Mg2RhPt5 in Pbam; r²SCAN; DOS(EF) (with SOC) 0.81 per eV per atom; cohesion energy calculated with SO coupling 4.85 eV per atom
tetragonal Ag3PdBa2Sb4 in #115; r2SCAN+rVV10; DOS(EF) (with SOC) 0.43 per eV per atom
monoclinic Bi4Zn2Ba3 in #12; r2SCAN+rVV10; DOS(EF) (with SOC) 0.15 per eV per atom
cubic Pt6Y2B in #225; r²SCAN; DOS(EF) (with SOC) 0.85 per eV per atom; cohesion energy calculated with SO coupling 6.02 eV per atom